First-principles data

According to PBEsol+D3, Cd8TeSe4S3 in P3m1, no. 156 (remark: doubtful: it includes the strain energy of another functional's geometry) has an excess enthalpy over a mechanical mixture of P3m1 Cd2SeS and P3m1 Cd2TeSe of 0.777 meV atom⁻¹.
According to PET-OMAD-S+D3(BJ) (machine-learned potential), Cd4TeSe2S in Pm, no. 6 has an excess enthalpy over a mechanical mixture of P3m1 Cd2SeS and P3m1 Cd2TeSe of 1.238 meV atom⁻¹.